| compound | symmetry | case | method | remark | result |
|---|---|---|---|---|---|
| ZrHf2S5Te | P3m1 | - | PBE+D3(BJ) | - | volume 23 Å³ per atom |
| CoFe5Mn2 | Amm2 | - | PET-OMat-S (machine-learned potential) | - | formation enthalpy 0.0 eV per atom |
| CdHgZnSe3 | P3m1 | - | GGA-PBEsol | - | D_calc 6.426 g/cm3; mean nearest-neighbour distance 2.544 Å; unit-cell edge length a 4.208 Å; lattice parameter c 10.37 Å; mean distance d_avg of the 4 nearest atoms from the Se site 2.585 Å |
| WSeTe | - | 2D sheet | r²SCAN | doubtful | ionization energy 4.7 eV |
| HgPbSe2 | P3m1 | - | DFT-LDA | - | theoretical E_g (direct) 0.532 eV |
| GeSi9C2 | Cm | - | r²SCAN | - | minimum distance from C to its nearest neighbors 1.918 Å; maximum first-shell C–neighbour separation r_max 2.076 Å |
| ordered CoGe0.5Si0.5 | P2_1 | - | GGA-PBE | - | unit-cell edge length a 6.399 Å; cell parameter along the b axis 4.528 Å; lattice parameter c 6.433 Å; D_calc 7.789 g/cm3; mean nearest-neighbour distance 2.336 Å; β (conventional cell) 90.20 degrees |
| Cs2GeCl3I3 | R3m | - | rSCAN | - | theoretical E_g (direct) 0.519 eV |
| NiO | R-3m | +2.4% biaxial strain in the (11-20) plane | MACE-MPA-0 (machine-learned potential) | - | total energy per atom referenced to zero strain 13.86 meV per atom; average in-plane normal stress (+ tensile, − compressive) 9.641 GPa |
| ordered KCdCl1.5I1.5 | P-4m2 | - | PET-OMat-S (machine-learned potential) | - | formation enthalpy -1.3 eV per atom |
| HfBe5 | P6/mmm | - | PW91 | - | theoretical bandgap 0.0 eV |
| MgOsYLu | F-43m | uniaxial strain ∥ [110]: +1.6%, transverse dimensions constant | GGA-PBEsol | - | mean nearest-neighbour distance 2.989 Å; minimum distance from Os to its nearest neighbors 2.984 Å; maximum first-shell Os–neighbour separation r_max 3.035 Å |